Calculated properties

formula, symmetry, theory, remark, result
orthorhombic CaLaNi2Ga4, Amm2, r²SCAN, -, colour CIELAB (L*) 75; colour CIELAB (a*) 1; colour CIELAB (b*) -1; colour CIELAB (C*) 2
CaPd4CuSn2, R-3m, r²SCAN, -, "electrons per atom (filled shells, Pd 4d) 9.5; band centre from the Fermi level (filled shells, Pd 4d) -3.24 eV; electrons per atom (filled shells, Cu 3d) 9.8; band centre from the Fermi level (filled shells, Cu 3d) -2.45 eV; electrons per atom (filled shells, Sn 5s) 1.4; band centre from the Fermi level (filled shells, Sn 5s) -8.02 eV"
NaBa2O, Cmme, r2SCAN+rVV10, -, shear modulus 5.3 GPa; Young's modulus 13.7 GPa; Poisson ratio 0.29; density 2.93 g/cm³; hydrostatic bulk modulus 10.3 GPa; universal anisotropy index 1.8
cubic Na2PbF4, Fd-3m, r²SCAN, -, energy above hull 78 meV/atom; cohesive energy 3.92 eV/atom; density 4.84 g/cm³; formation energy with spin-orbit coupling -2.656 eV/atom
TlBiF6, P-31c, r²SCAN, -, nearest neighbours (Tl–F) 2.17 Å; nearest neighbours (Bi–F) 2.26 Å
tetragonal tribarium diantimonide (Ba3Sb2), I-42d, r2SCAN+rVV10 shifted to the HSE06 gap, -, refractive index at long wavelengths 3.11; electronic permittivity 9.68; refractive index at 589 nm 3.99; birefringence at long wavelengths 0.187; birefringence at 589 nm 0.025; onset of direct absorption at 1 per μm 0.77 eV
hexagonal Ti3Pt2Ga3, P-62m, r²SCAN, -, resistivity times mean free path along worst axis 23.5 ×10⁻¹⁶ Ω m²; spin polarisation of current -4 %
Y4PtSe2S, P2/m, r²SCAN, -, plasma frequency 2.68 eV; rms Fermi velocity 3.67 ×10⁵ m/s; resistivity times mean free path 26.8 ×10⁻¹⁶ Ω m²; lowest plasma frequency 2.45 eV; highest plasma frequency 3.07 eV; resistivity times mean free path along best axis 21.2 ×10⁻¹⁶ Ω m²
tetragonal HfAg4, I4/m, r²SCAN, -, interband ε2 (0.5 eV) 18; interband ε2 (0.75 eV) 22; interband ε2 (1 eV) 20; interband ε2 (1.25 eV) 43; interband ε2 (1.5 eV) 43; interband ε2 (2 eV) 22
Ti4BiN, Cmcm, r²SCAN, -, plasma frequency 1.54 eV; rms Fermi velocity 2.06 ×10⁵ m/s; resistivity times mean free path 46.4 ×10⁻¹⁶ Ω m²; lowest plasma frequency 1.48 eV; highest plasma frequency 1.61 eV; resistivity times mean free path along best axis 43.1 ×10⁻¹⁶ Ω m²
trigonal Fe(CO3)2, P-3, r2SCAN+U+rVV10, -, elastic constant (C11) 142 GPa; elastic constant (C12) 16.5 GPa; elastic constant (C13) 15.0 GPa; elastic constant (C33) 49.6 GPa; elastic constant (C44) 12.7 GPa; elastic constant (C14) -2.9 GPa
cubic MnNiRuSi, F-43m, r²SCAN, -, interband ε2 (3 eV) 14; interband ε2 (5 eV) 10
cubic ScZrIrAg, F-43m, r²SCAN, -, interband ε2 (0.5 eV) 58; interband ε2 (0.75 eV) 51; interband ε2 (1 eV) 34; interband ε2 (1.25 eV) 25; interband ε2 (1.5 eV) 16; interband ε2 (2 eV) 10
orthorhombic LiNiMnO4, Imma, r2SCAN+U, -, hole mass (along c) 1.4 m_e; hole mass (along b) 2.2 m_e; hole mass (along a) 3.0 m_e
BaPdAuSn2, P4/nmm, r²SCAN, -, unscreened plasma energy of free electrons 4.33 eV; least unscreened plasma energy over polarisations 2.49 eV; lowest plasmon 11.07 eV; plasmonic quality −ε1/ε2 at 633 nm 0.53; sunlight absorbed by an opaque piece 39 %; daylight through a 10 nm film 40 %
La21Co8Sn7C12, Fm-3m, r²SCAN, -, magnetic moment 0.08 μB per atom
monoclinic RbLiCoI4, P21/m, r2SCAN+U+rVV10, -, mean Bader charge (Rb) 0.85 e; mean Bader charge (Li) 0.91 e; mean Bader charge (Co) 0.87 e; mean Bader charge (I) -0.66 e
cubic Ba2SrCa, F-43m, r²SCAN, -, volume 56.0 Å³ per atom
BaIn5, P6/mmm, r²SCAN, -, mean Bader charge (Ba) 1.20 e; mean Bader charge (In) -0.24 e
SrNi2In5, Immm, r²SCAN, -, mean Bader charge (Sr) 1.40 e; mean Bader charge (Ni) -0.64 e; mean Bader charge (In) -0.02 e
triclinic C7H8N2O4, P-1, r2SCAN+SOC, -, r2SCAN gap with the coupling 2.81 eV
Cs2La2US6, C2/m, r2SCAN+rVV10, -, mean Bader charge (Cs) 0.82 e; mean Bader charge (La) 1.92 e; mean Bader charge (U) 2.14 e; mean Bader charge (S) -1.27 e
triclinic Pr2MoB2O9, P-1, HSE, 4f levels left out, computed least direct gap 4.80 eV
hexagonal VWIr6, P-6m2, r²SCAN, -, "electrons per atom (filled shells, V 3d) 3.8; band centre from the Fermi level (filled shells, V 3d) -2.65 eV; electrons per atom (filled shells, W 5d) 4.8; band centre from the Fermi level (filled shells, W 5d) -4.07 eV; electrons per atom (filled shells, Ir 5d) 7.8; band centre from the Fermi level (filled shells, Ir 5d) -4.07 eV"